Relaxed structures from a DFT study of O on Ge's site at the intrinsic stacking fault on (111) in Ge (Fd-3m)

They can include metastable forms, forms that only their symmetry keeps from distorting, and reference structures, such as a clean host or a free molecule. Many lattices were held, and may come from another functional. Learned potentials proposed many of the starting structures, and made any amorphous part.

A periodic cell with the fault and a point defect at one site (191 Ge and 1 O atoms), relaxed in r2SCAN:
192
Lattice="12.0491 -6.9566 0 0 13.9131 0 0 0 26.2725" pbc="T T T"
Ge 10.067 -3.505 0.025
Ge 2.015 3.453 0.012
Ge 10.068 3.488 0.011
Ge 8.071 6.949 0.025
Ge 0.249 -0.144 0.099
O 0.66 13.518 1.893
Ge 5.987 -3.456 2.439
Ge 4.056 0.037 2.388
Ge 12.031 0.01 2.44
Ge 8.055 0.055 2.441
Ge 6.008 3.492 2.44
Ge 3.978 6.913 2.439
Ge 1.997 10.384 2.387
Ge 10.011 -3.479 2.478
Ge 1.857 3.334 2.471
Ge 10.093 3.684 2.469
Ge 8.021 6.983 2.477
Ge 1.982 -1.144 2.96
Ge 3.975 2.333 3.247
Ge 12.017 2.35 3.248
Ge 11.844 -4.9 3.288
Ge 7.975 -4.605 3.263
Ge 6.029 -1.128 3.253
Ge 10.032 -1.144 3.276
Ge 8.065 2.414 3.257
Ge 1.944 5.726 3.26
Ge 6.007 5.8 3.274
Ge 10.176 6.112 3.281
Ge 3.987 9.254 3.253
Ge 1.879 -1.085 5.527
Ge 8.004 -4.62 5.724
Ge 11.983 -4.621 5.723
Ge 5.986 -1.137 5.706
Ge 9.999 -1.13 5.728
Ge 3.979 2.328 5.707
Ge 12.023 2.348 5.708
Ge 8.007 2.353 5.713
Ge 1.968 5.802 5.716
Ge 5.979 5.821 5.726
Ge 9.992 5.846 5.717
Ge 3.977 9.298 5.706
Ge 3.913 -2.26 6.427
Ge 7.99 -2.301 6.539
Ge 12.003 -2.292 6.537
Ge 1.952 1.18 6.507
Ge 5.994 1.182 6.526
Ge 10.014 1.194 6.537
Ge 3.977 4.645 6.537
Ge 7.987 4.668 6.537
Ge 12.002 4.679 6.506
Ge 1.974 8.132 6.527
Ge 5.989 8.146 6.538
Ge 10 -5.774 6.594
Ge 3.96 -2.288 8.921
Ge 10.003 -5.777 9.032
Ge 8.002 -2.301 8.994
Ge 12.018 -2.31 8.996
Ge 1.978 1.164 8.971
Ge 6 1.176 8.986
Ge 10.017 1.178 8.994
Ge 3.989 4.649 8.994
Ge 8.008 4.658 8.995
Ge 12.029 4.661 8.971
Ge 1.981 8.128 8.986
Ge 5.993 8.133 8.994
Ge 12.024 -6.942 9.818
Ge 10.01 -3.458 9.833
Ge 5.976 -3.45 9.782
Ge 3.988 0.012 9.799
Ge 8.008 0.018 9.816
Ge 12.025 0.014 9.815
Ge 1.981 3.483 9.808
Ge 6 3.492 9.815
Ge 10.023 3.501 9.808
Ge 3.989 6.969 9.815
Ge 7.999 6.973 9.833
Ge 1.983 10.453 9.799
Ge 12.037 -6.949 12.294
Ge 6 -3.464 12.271
Ge 10.024 -3.465 12.305
Ge 4.003 0.004 12.282
Ge 8.021 0.011 12.293
Ge 12.036 0.009 12.293
Ge 1.993 3.481 12.288
Ge 6.012 3.486 12.293
Ge 10.031 3.492 12.288
Ge 4.002 6.963 12.292
Ge 8.014 6.966 12.304
Ge 1.999 10.446 12.282
Ge 10.027 -5.79 13.123
Ge 4.004 -2.312 13.122
Ge 8.011 -2.311 13.118
Ge 12.037 -2.312 13.124
Ge 1.998 1.163 13.117
Ge 6.01 1.165 13.116
Ge 10.029 1.171 13.118
Ge 4.001 4.642 13.118
Ge 8.021 4.644 13.124
Ge 12.041 4.644 13.118
Ge 1.996 8.126 13.115
Ge 6.007 8.131 13.117
Ge 10.042 -5.796 15.601
Ge 4.025 -2.322 15.603
Ge 8.031 -2.319 15.597
Ge 2.012 1.157 15.595
Ge 6.026 1.161 15.595
Ge 10.043 1.163 15.597
Ge 0.002 4.637 15.601
Ge 4.016 4.637 15.596
Ge 8.036 4.64 15.601
Ge 2.01 8.117 15.594
Ge 6.025 8.12 15.597
Ge 0.005 11.595 15.595
Ge 6.036 -3.482 16.438
Ge 10.042 -3.477 16.426
Ge 0.004 0.001 16.421
Ge 4.023 -0.001 16.42
Ge 8.037 0.001 16.419
Ge 2.011 3.473 16.423
Ge 6.028 3.48 16.42
Ge 10.049 3.483 16.422
Ge 0.004 6.957 16.419
Ge 4.02 6.956 16.418
Ge 8.035 6.96 16.426
Ge 2.015 10.434 16.42
Ge 6.054 -3.494 18.902
Ge 10.053 -3.485 18.889
Ge 0.012 -0.006 18.88
Ge 4.034 -0.009 18.878
Ge 8.048 -0.005 18.878
Ge 2.019 3.464 18.882
Ge 6.04 3.474 18.878
Ge 10.06 3.477 18.881
Ge 0.012 6.947 18.878
Ge 4.029 6.947 18.878
Ge 8.045 6.951 18.889
Ge 2.026 10.426 18.878
Ge 8.068 -4.656 19.744
Ge 2.024 -1.167 19.691
Ge 6.045 -1.169 19.7
Ge 10.055 -1.164 19.706
Ge 0.01 2.308 19.71
Ge 4.035 2.31 19.696
Ge 8.053 2.316 19.693
Ge 2.022 5.783 19.692
Ge 6.037 5.79 19.706
Ge 10.057 5.796 19.709
Ge 0.018 9.266 19.695
Ge 4.036 9.265 19.7
Ge 2.033 -1.173 22.149
Ge 8.096 -4.673 22.225
Ge 6.055 -1.176 22.158
Ge 10.062 -1.166 22.17
Ge 0.019 2.302 22.176
Ge 4.048 2.304 22.155
Ge 8.065 2.317 22.151
Ge 2.027 5.772 22.151
Ge 6.042 5.784 22.171
Ge 10.065 5.791 22.176
Ge 0.029 9.257 22.154
Ge 4.047 9.259 22.158
Ge 4.042 -2.332 22.968
Ge 8.061 -2.335 22.994
Ge 2.036 1.145 22.965
Ge 6.065 1.149 22.962
Ge 10.068 1.159 22.988
Ge 0.019 4.624 22.988
Ge 4.032 4.618 22.987
Ge 8.055 4.631 22.987
Ge 2.039 8.088 22.961
Ge 6.055 8.102 22.994
Ge 0.027 11.579 22.963
Ge 10.119 -5.84 23.1
Ge 4.042 -2.332 25.424
Ge 2.094 1.157 25.42
Ge 6.097 1.154 25.414
Ge 0.014 4.613 25.448
Ge 8.061 4.64 25.448
Ge 2.05 8.057 25.412
Ge 0.045 11.522 25.417
Ge 8.065 -2.344 25.453
Ge 10.078 1.162 25.452
Ge 4.033 4.605 25.452
Ge 6.064 8.101 25.453
Ge 10.175 -5.874 25.617
Ge 4.099 0.002 26.214
Ge 2.049 10.365 26.213
Ge 6.041 -3.487 26.256
Ge 8.083 -0.013 26.258
Ge 6.055 3.466 26.254
Ge 0.028 6.938 26.254
Ge 4.054 6.923 26.257

A periodic cell with the fault and a point defect at one site (191 Ge and 1 O atoms), relaxed in r2SCAN:
192
Lattice="12.0491 -6.9566 0 0 13.9131 0 0 0 26.2725" pbc="T T T"
Ge 12.048 -6.671 0.278
Ge 10.048 -3.485 2.389
Ge 3.805 -0.023 2.443
Ge 7.965 -0.028 2.435
Ge 10.048 3.39 2.441
Ge 2.002 3.472 2.389
Ge 6.02 3.461 2.433
Ge 0.001 6.906 2.428
Ge 4.085 6.929 2.434
Ge 8.243 6.933 2.444
Ge 1.999 10.348 2.441
Ge 6.028 10.416 2.434
Ge 0.001 2.132 2.906
O -0.001 13.089 2.981
Ge 8.062 -4.65 3.238
Ge 5.901 -1.175 3.247
Ge 10.016 -1.18 3.244
Ge 3.987 2.307 3.239
Ge 2.035 5.777 3.244
Ge 6.148 5.782 3.248
Ge 8.012 2.286 3.264
Ge 0 9.198 3.264
Ge 4.035 9.242 3.264
Ge 10.292 5.649 3.351
Ge 1.756 12.608 3.352
Ge -0.001 2.201 5.478
Ge 6.009 -1.188 5.706
Ge 10.038 -1.199 5.697
Ge 4.005 2.287 5.699
Ge 8.026 2.279 5.719
Ge 2.01 5.757 5.697
Ge 6.039 5.77 5.707
Ge -0.001 9.236 5.725
Ge 4.021 9.236 5.719
Ge 8.043 9.244 5.698
Ge 10.059 5.748 5.785
Ge 1.987 12.705 5.786
Ge 0 4.54 6.424
Ge 8.027 -2.35 6.517
Ge 1.982 1.138 6.5
Ge 6.01 1.13 6.53
Ge 10.04 1.121 6.534
Ge 4.022 4.607 6.518
Ge 8.028 4.596 6.542
Ge 2.009 8.077 6.534
Ge 6.038 8.087 6.531
Ge 10.067 8.094 6.5
Ge 4.02 11.553 6.542
Ge 0 11.538 6.607
Ge 12.047 -2.375 8.917
Ge 8.029 -2.339 8.979
Ge 1.994 1.144 8.968
Ge 6.018 1.139 8.988
Ge 10.037 1.13 8.99
Ge 4.017 4.618 8.979
Ge 8.033 4.611 8.999
Ge 12.047 4.599 9.044
Ge 2.008 8.087 8.99
Ge 6.027 8.096 8.988
Ge 10.052 8.1 8.968
Ge 4.012 11.567 8.999
Ge 10.043 -3.497 9.798
Ge 4.005 -0.017 9.801
Ge 8.027 -0.022 9.811
Ge 10.034 3.446 9.834
Ge 2.004 3.46 9.798
Ge 6.02 3.459 9.814
Ge -0.001 6.91 9.779
Ge 4.02 6.935 9.811
Ge 8.042 6.94 9.8
Ge 2.013 10.403 9.835
Ge 6.027 10.416 9.814
Ge -0.001 13.895 9.815
Ge 10.045 -3.482 12.28
Ge 4.01 -0.006 12.282
Ge 8.03 -0.007 12.289
Ge 2.005 3.474 12.28
Ge 6.024 3.472 12.291
Ge 10.037 3.464 12.305
Ge 0 6.939 12.268
Ge 4.02 6.95 12.289
Ge 8.04 6.951 12.281
Ge 2.012 10.42 12.306
Ge 6.026 10.428 12.291
Ge 0 13.907 12.292
Ge 8.033 -2.325 13.113
Ge 10.043 1.144 13.116
Ge 2.006 1.157 13.115
Ge 6.019 1.153 13.115
Ge -0.001 4.633 13.119
Ge 4.014 4.631 13.113
Ge 8.031 4.633 13.121
Ge 2.004 8.1 13.116
Ge 6.029 8.109 13.115
Ge 10.042 8.114 13.114
Ge -0.001 11.586 13.12
Ge 4.017 11.59 13.121
Ge 10.043 -5.785 15.592
Ge 4.017 -2.308 15.599
Ge 8.033 -2.309 15.591
Ge 2.007 1.171 15.592
Ge 6.023 1.168 15.593
Ge 10.043 1.165 15.596
Ge 4.018 4.648 15.591
Ge 8.034 4.648 15.599
Ge 0.001 4.654 15.601
Ge 2.007 8.122 15.596
Ge 6.028 8.125 15.593
Ge 0.001 11.603 15.598
Ge 6.027 -3.467 16.419
Ge 10.042 -3.464 16.416
Ge 0.001 0.012 16.419
Ge 4.014 0.014 16.421
Ge 8.032 0.011 16.417
Ge 2.01 3.493 16.417
Ge 6.025 3.489 16.419
Ge 10.043 3.488 16.423
Ge 0.002 6.977 16.435
Ge 4.02 6.968 16.416
Ge 8.039 6.97 16.421
Ge 2.009 10.444 16.423
Ge 6.024 -3.456 18.877
Ge 10.041 -3.451 18.873
Ge 0 0.022 18.878
Ge 4.01 0.025 18.88
Ge 8.03 0.023 18.876
Ge 2.01 3.505 18.874
Ge 6.026 3.501 18.878
Ge 10.042 3.5 18.887
Ge 0.001 6.996 18.9
Ge 4.021 6.98 18.875
Ge 8.04 6.982 18.88
Ge 2.009 10.457 18.886
Ge 8.037 -4.611 19.699
Ge 2.005 -1.136 19.707
Ge 6.019 -1.133 19.692
Ge 10.041 -1.13 19.696
Ge 0.001 2.346 19.685
Ge 4.015 2.346 19.7
Ge 8.032 2.341 19.702
Ge 2.011 5.827 19.695
Ge 6.032 5.823 19.692
Ge 10.046 5.82 19.707
Ge 0.002 9.323 19.741
Ge 4.02 9.298 19.702
Ge 6.012 -1.124 22.15
Ge 0 2.358 22.143
Ge 6.038 5.832 22.15
Ge 8.037 -4.599 22.161
Ge 2.002 -1.125 22.175
Ge 10.042 -1.121 22.154
Ge 8.029 2.348 22.166
Ge 4.013 2.358 22.161
Ge 2.009 5.835 22.153
Ge 10.048 5.831 22.175
Ge 4.022 9.305 22.165
Ge 0.001 9.353 22.223
Ge 10.054 -5.759 22.971
Ge 4.013 -2.288 22.985
Ge 8.024 -2.273 22.961
Ge 1.997 1.198 22.97
Ge 6.015 1.191 22.983
Ge 10.042 1.197 22.985
Ge 0.001 4.675 22.968
Ge 4.027 4.684 22.961
Ge 8.038 4.668 22.985
Ge 6.037 8.147 22.983
Ge 2.01 8.154 22.985
Ge 0.001 11.693 23.092
Ge 10.059 -5.733 25.435
Ge 4.003 -2.285 25.446
Ge 8.007 -2.247 25.412
Ge 1.985 1.223 25.434
Ge 5.996 1.197 25.447
Ge 10.047 1.206 25.443
Ge 0 4.664 25.423
Ge 4.042 4.709 25.412
Ge 8.045 4.67 25.446
Ge 2.003 8.162 25.443
Ge 6.053 8.155 25.446
Ge 0 11.803 25.612
Ge 6.023 -3.437 26.248
Ge 9.998 -3.41 26.213
Ge 2.052 3.546 26.213
Ge 6.026 3.518 26.248
Ge 0.001 6.979 26.244
Ge 3.974 0.037 26.256
Ge 8.016 0.058 26.252
Ge 10.066 3.531 26.267
Ge 4.035 7.014 26.252
Ge 8.074 6.992 26.257
Ge 1.983 10.487 26.266

A periodic cell with the fault and a point defect at one site (191 Ge and 1 O atoms), relaxed in r2SCAN:
192
Lattice="12.0491 -6.9566 0 0 13.9131 0 0 0 26.2725" pbc="T T T"
Ge 10.13 -3.565 0.012
Ge 6.047 -3.49 0.002
Ge 3.897 -0.031 0.011
Ge 1.921 3.392 0.011
Ge 6.005 3.467 0.002
Ge 10.074 3.602 0.013
Ge 8.157 6.924 0.013
Ge 0.001 6.982 0.002
Ge 1.977 10.556 0.012
Ge 12.043 6.953 2.218
Ge 10.078 -3.505 2.475
Ge 3.971 -0.019 2.475
Ge 8.031 -0.001 2.455
Ge 12.048 0.008 2.459
Ge 1.969 3.449 2.475
Ge 6.017 3.474 2.459
Ge 10.044 3.525 2.476
Ge 8.075 6.936 2.476
Ge 4.015 6.956 2.454
Ge 6.031 10.429 2.459
Ge 2.003 10.481 2.476
Ge 8.045 -4.645 3.263
Ge 6.012 -1.157 3.259
Ge 10.043 -1.17 3.259
Ge 1.927 -1.113 3.289
Ge -0.001 2.225 3.288
Ge 4.004 2.312 3.262
Ge 8.041 2.326 3.259
Ge 2.004 5.785 3.259
Ge 6.035 5.801 3.259
Ge 10.12 5.842 3.295
Ge 0 9.29 3.263
Ge 4.008 9.282 3.259
Ge 8.036 -4.641 5.725
Ge 12.048 -4.646 5.74
Ge 6.019 -1.16 5.723
Ge 10.04 -1.162 5.723
Ge 4.01 2.316 5.725
Ge 8.033 2.322 5.723
Ge 12.048 2.324 5.725
Ge 2.005 5.793 5.723
Ge 6.026 5.797 5.723
Ge 10.044 5.8 5.745
Ge 4.013 9.277 5.723
Ge 2 12.757 5.741
Ge 8.03 -2.32 6.539
Ge 12.047 -2.322 6.545
Ge 6.023 1.161 6.538
Ge 10.041 1.159 6.539
Ge 4.016 4.637 6.539
Ge 8.034 4.639 6.548
Ge 2.006 8.115 6.539
Ge 6.024 8.117 6.539
Ge 4.012 11.595 6.545
Ge 10.041 -5.798 6.561
Ge 2.006 1.159 6.56
Ge -0.001 11.595 6.561
Ge 8.03 -2.319 8.998
Ge 12.046 -2.317 9.002
Ge 2.008 1.16 9.013
Ge 6.022 1.159 8.998
Ge 10.038 1.159 8.998
Ge 4.013 4.637 8.998
Ge 8.026 4.635 9.004
Ge 12.047 4.634 9.014
Ge 2.006 8.115 8.998
Ge 6.022 8.115 8.998
Ge 10.036 8.117 9.014
Ge 4.016 11.592 9.002
Ge 12.047 -6.957 9.829
Ge 6.025 -3.48 9.824
Ge 10.039 -3.475 9.828
Ge 4.018 -0.003 9.827
Ge 8.031 0 9.821
Ge 12.047 0.002 9.824
Ge 2.006 3.482 9.827
Ge 6.02 3.476 9.825
Ge 10.036 3.477 9.827
Ge 4.015 6.956 9.821
Ge 8.028 6.954 9.828
Ge 2.01 10.433 9.828
Ge 6.026 -3.479 12.299
Ge 10.04 -3.474 12.304
Ge -0.001 0 12.305
Ge 4.019 -0.001 12.303
Ge 8.032 0.001 12.298
Ge 2.008 3.482 12.303
Ge 6.022 3.478 12.3
Ge 10.038 3.477 12.303
Ge 0 6.959 12.299
Ge 4.016 6.957 12.298
Ge 8.029 6.956 12.303
Ge 2.011 10.433 12.304
Ge 10.037 -5.796 13.126
Ge 4.018 -2.321 13.131
Ge 8.029 -2.317 13.127
Ge 12.048 -2.315 13.131
Ge 2.009 1.161 13.127
Ge 6.025 1.16 13.128
Ge 10.039 1.157 13.127
Ge 4.016 4.639 13.127
Ge 8.028 4.636 13.131
Ge 12.048 4.635 13.127
Ge 2.007 8.113 13.127
Ge 6.021 8.117 13.127
Ge 10.038 -5.794 15.603
Ge 4.019 -2.319 15.608
Ge 8.029 -2.315 15.602
Ge 2.011 1.162 15.603
Ge 6.028 1.162 15.603
Ge 10.041 1.156 15.603
Ge 0 4.642 15.608
Ge 4.02 4.641 15.603
Ge 8.031 4.638 15.608
Ge 2.009 8.113 15.603
Ge 6.021 8.119 15.603
Ge 0 11.592 15.603
Ge 6.028 -3.478 16.434
Ge 10.038 -3.473 16.423
Ge 0.001 0.002 16.417
Ge 4.022 0.003 16.424
Ge 8.034 0.001 16.43
Ge 2.013 3.484 16.424
Ge 6.024 3.479 16.433
Ge 10.041 3.474 16.424
Ge 0.001 6.961 16.434
Ge 4.017 6.958 16.43
Ge 8.028 6.96 16.423
Ge 2.01 10.431 16.424
Ge 6.03 -3.48 18.894
Ge 10.037 -3.47 18.88
Ge 0 0.001 18.871
Ge 4.025 0.001 18.88
Ge 8.033 0.001 18.887
Ge 2.013 3.487 18.88
Ge 6.022 3.477 18.893
Ge 10.038 3.472 18.88
Ge 0.001 6.963 18.894
Ge 4.017 6.958 18.887
Ge 8.025 6.958 18.88
Ge 2.013 10.428 18.88
Ge 8.042 -4.641 19.713
Ge 2.015 -1.162 19.673
Ge 6.031 -1.161 19.711
Ge 10.042 -1.152 19.711
Ge 0.001 2.327 19.673
Ge 4.011 2.316 19.711
Ge 8.029 2.317 19.711
Ge 2.01 5.805 19.711
Ge 6.021 5.796 19.711
Ge 10.036 5.795 19.673
Ge 0.001 9.287 19.714
Ge 4.022 9.274 19.712
Ge 2.016 -1.162 22.124
Ge 0.001 2.328 22.124
Ge 10.035 5.794 22.125
Ge 8.041 -4.64 22.18
Ge 6.03 -1.164 22.173
Ge 10.044 -1.152 22.174
Ge 4.014 2.318 22.178
Ge 8.028 2.319 22.173
Ge 2.006 5.805 22.173
Ge 6.022 5.794 22.173
Ge 0.001 9.286 22.181
Ge 4.024 9.275 22.174
Ge 1.984 1.146 22.946
Ge 10.072 -5.812 22.952
Ge 4.017 -2.317 22.983
Ge 8.045 -2.323 22.997
Ge 6.017 1.155 22.997
Ge 10.042 1.173 22.998
Ge 0.001 4.638 22.983
Ge 4.008 4.635 22.996
Ge 8.035 4.64 22.982
Ge 2.01 8.129 22.997
Ge 6.037 8.112 22.997
Ge 0.002 11.63 22.954
Ge 10.285 -5.934 25.403
Ge 4.035 -2.329 25.442
O 0.013 0.01 25.407
Ge 1.773 1.025 25.395
Ge 8.015 4.628 25.441
Ge 0 4.66 25.442
Ge 0.003 11.876 25.405
Ge 8.087 -2.37 25.455
Ge 5.952 1.141 25.455
Ge 10.062 1.235 25.456
Ge 3.964 4.585 25.454
Ge 6.101 8.097 25.456
Ge 1.99 8.189 25.455
Ge 8.033 0.001 26.269
Ge 4.018 6.957 26.269

A periodic cell with the fault and a point defect at one site (191 Ge and 1 O atoms), relaxed in r2SCAN:
192
Lattice="12.0491 -6.9566 0 0 13.9131 0 0 0 26.2725" pbc="T T T"
Ge 10.015 3.491 0.006
Ge 8.031 6.929 0.007
Ge 1.984 10.556 -0.002
O 11.355 6.554 0.288
Ge 11.914 6.879 2.197
Ge 10.027 -3.475 2.44
Ge 4.009 0.004 2.376
Ge 8.015 -0.016 2.431
Ge 12.039 -0.003 2.433
Ge 2.007 3.47 2.376
Ge 6.003 3.467 2.434
Ge 3.994 6.95 2.431
Ge 2.004 10.422 2.44
Ge 6.017 10.428 2.433
Ge 10.003 3.448 2.454
Ge 7.988 6.939 2.454
Ge 12.039 -4.689 3.123
Ge 1.959 12.771 3.124
Ge 5.997 -1.165 3.241
Ge 3.993 2.306 3.243
Ge 1.989 5.777 3.241
Ge 9.986 5.766 3.244
Ge 10.029 -1.157 3.252
Ge 8 2.294 3.263
Ge 12.036 2.314 3.253
Ge 5.986 5.782 3.263
Ge 4.012 9.265 3.253
Ge 8.022 9.267 3.253
Ge 12.044 -4.69 5.628
Ge 1.96 12.776 5.628
Ge 6.009 -1.161 5.7
Ge 10.031 -1.166 5.708
Ge 4.007 2.314 5.702
Ge 8.019 2.307 5.719
Ge 12.04 2.313 5.71
Ge 1.999 5.786 5.7
Ge 6.007 5.792 5.719
Ge 10.034 5.794 5.708
Ge 4.005 9.271 5.708
Ge 8.023 9.272 5.71
Ge 12.04 -2.354 6.483
Ge 8.02 -2.321 6.525
Ge 1.998 1.154 6.51
Ge 6.01 1.153 6.533
Ge 10.035 1.153 6.531
Ge 4.003 4.629 6.533
Ge 8.021 4.631 6.523
Ge 12.043 4.637 6.516
Ge 1.999 8.107 6.525
Ge 6.015 8.115 6.531
Ge 10.037 8.112 6.515
Ge 3.981 11.605 6.483
Ge 10.043 -5.796 8.979
Ge 8.028 -2.318 8.983
Ge 12.046 -2.338 8.956
Ge 2.002 1.156 8.976
Ge 6.019 1.157 8.99
Ge 10.039 1.156 8.987
Ge 4.011 4.635 8.99
Ge 8.032 4.638 8.984
Ge 2.006 8.113 8.983
Ge 6.02 8.117 8.988
Ge 0.002 11.597 8.979
Ge 3.998 11.602 8.956
Ge 6.013 -3.471 9.794
Ge 10.04 -3.478 9.806
Ge 0 0.001 9.809
Ge 4.01 -0.002 9.807
Ge 8.031 0 9.812
Ge 2.003 3.475 9.807
Ge 6.023 3.478 9.811
Ge 10.044 3.479 9.804
Ge 0 6.944 9.794
Ge 4.015 6.956 9.812
Ge 8.034 6.959 9.804
Ge 2.007 10.435 9.806
Ge 6.028 -3.469 12.278
Ge 10.051 -3.471 12.287
Ge 0.009 0.006 12.288
Ge 4.022 0.002 12.288
Ge 8.041 0.005 12.29
Ge 2.012 3.483 12.288
Ge 6.034 3.485 12.289
Ge 10.052 3.485 12.284
Ge 0.009 6.957 12.277
Ge 4.024 6.962 12.29
Ge 8.043 6.964 12.284
Ge 2.019 10.441 12.287
Ge 10.05 -5.79 13.115
Ge 4.026 -2.315 13.125
Ge 8.039 -2.316 13.113
Ge 2.016 1.165 13.119
Ge 6.031 1.164 13.115
Ge 10.052 1.164 13.111
Ge 0.007 4.646 13.125
Ge 4.023 4.642 13.115
Ge 8.044 4.645 13.114
Ge 2.013 8.121 13.113
Ge 6.033 8.125 13.111
Ge 0.01 11.6 13.115
Ge 10.061 -5.784 15.594
Ge 4.041 -2.311 15.609
Ge 8.051 -2.31 15.595
Ge 2.026 1.171 15.598
Ge 6.041 1.17 15.594
Ge 10.059 1.17 15.592
Ge 4.033 4.648 15.594
Ge 0.018 4.656 15.609
Ge 8.055 4.651 15.593
Ge 2.024 8.129 15.594
Ge 6.042 8.128 15.592
Ge 0.021 11.606 15.593
Ge 6.055 -3.473 16.436
Ge 10.06 -3.466 16.425
Ge 0.019 0.012 16.419
Ge 4.036 0.011 16.426
Ge 8.052 0.011 16.416
Ge 2.027 3.491 16.426
Ge 6.047 3.492 16.413
Ge 10.064 3.49 16.417
Ge 0.019 6.981 16.436
Ge 4.035 6.969 16.416
Ge 8.053 6.972 16.417
Ge 2.028 10.447 16.426
Ge 6.068 -3.475 18.906
Ge 10.073 -3.464 18.888
Ge 0.026 0.016 18.878
Ge 4.039 0.015 18.887
Ge 8.056 0.013 18.876
Ge 2.032 3.492 18.887
Ge 6.051 3.495 18.87
Ge 10.068 3.493 18.877
Ge 0.023 6.994 18.906
Ge 4.038 6.972 18.876
Ge 8.058 6.974 18.877
Ge 2.036 10.457 18.888
Ge 8.088 -4.637 19.743
Ge 2.03 -1.14 19.713
Ge 6.052 -1.149 19.703
Ge 10.067 -1.14 19.701
Ge 0.026 2.33 19.712
Ge 4.048 2.338 19.699
Ge 8.06 2.334 19.691
Ge 2.03 5.817 19.703
Ge 6.051 5.814 19.691
Ge 10.065 5.812 19.689
Ge 0.028 9.325 19.743
Ge 4.045 9.289 19.701
Ge 10.056 5.807 22.149
Ge 8.113 -4.644 22.232
Ge 6.048 -1.152 22.164
Ge 2.039 -1.094 22.176
Ge 10.076 -1.14 22.161
Ge 0.071 2.315 22.175
Ge 4.055 2.342 22.156
Ge 8.063 2.332 22.151
Ge 2.026 5.815 22.164
Ge 6.051 5.818 22.15
Ge 0.034 9.35 22.232
Ge 4.05 9.297 22.161
Ge 4.03 -2.3 22.982
Ge 8.07 -2.305 22.982
Ge 6.06 1.174 22.97
Ge 10.074 1.186 22.979
Ge 0.023 4.641 22.982
Ge 8.05 4.648 22.977
Ge 4.046 4.663 22.97
Ge 2.038 8.143 22.983
Ge 6.063 8.133 22.979
Ge 10.155 -5.838 23.063
Ge 2.08 1.202 23.051
Ge 0.021 11.715 23.064
Ge 8.093 -2.369 25.434
Ge 4.036 -2.263 25.441
Ge 6.047 1.15 25.424
Ge 10.071 1.17 25.433
Ge 0.058 4.628 25.44
Ge 8.016 4.628 25.438
Ge 4.019 4.664 25.424
Ge 6.049 8.138 25.433
Ge 1.994 8.195 25.434
Ge 1.819 1.053 25.498
Ge 11.949 4.855 25.585
Ge 10.179 7.922 25.584
Ge 6.037 -3.461 26.249
Ge 8.069 -0.019 26.249
Ge 3.981 0.074 26.193
Ge 2.055 3.413 26.193
Ge 6.015 3.473 26.247
Ge 0.02 6.96 26.249
Ge 4.017 6.999 26.249
Ge 10.133 -3.559 26.27
